DFT results

1. MoAs₂O₆ [Fmm2]: r2SCAN+rVV10 compression modulus 60 GPa
2. Ba₂GeTe₄ [P2₁/m]: HSE06 computed electronic band gap 1.1 eV
3. tetragonal Pb₂CsCl₅ [I4/mcm]: r2SCAN+rVV10 electron self-trapping energy 0.71 eV, electron polaron level depth (E_CBM − ε_pol) 2.18 eV
4. Sc7Ga2Te2 [Imm2]: r2SCAN+rVV10 density ρ 4.75 g/cc, E_compound − E_competing phases 20 meV atom⁻¹, crystal binding energy relative to isolated atoms 4.50 eV/atom, density of states at the Fermi level 0.59 per eV per atom
5. CoTi₅Sb₂ [I4/mcm], (3 1 0) surface: r²SCAN surface energy per unit area 1.4 J m⁻²
6. Mg3P2 [P-3m1], interstitial H: the study of a defect (r2SCAN, against HSE06's band edges) E_f(defect) at E_F = (E_V + E_C)/2 for the most favorable chemical potentials 1.70 eV
7. Ni₃TeSe [R3]: r2SCAN+rVV10 heat of formation -0.2 eV/atom
8. Bi₂SmO₄Br [P4/mmm]: G0W0 from r2SCAN (remark: 4f levels left out) computed G₀W₀ quasiparticle band gap 2.58 eV